First-principles data

compound	symmetry	case	theory	remark	result
MgLa2Al	Fm-3m	fixed MgY2Al cell	DFT-r2SCAN	-	calculated band gap 0.00 eV
Au3Cu	Pm-3m	+2% biaxial strain in the (110) plane	DFT-r2SCAN	-	total energy per atom referenced to zero strain 6.015 meV/atom; mean in-plane stress (negative in compression) 3.386 GPa
KAuICl	Cm	-	AM05	-	one-third of the trace of the high-frequency dielectric tensor 2.643; orientationally averaged refractive index in the long-wavelength limit 1.626
ordered PdGe0.5Si0.5	P4mm	-	DFT-PBEsol	doubtful	average Fermi velocity 7.077 10⁵ m/s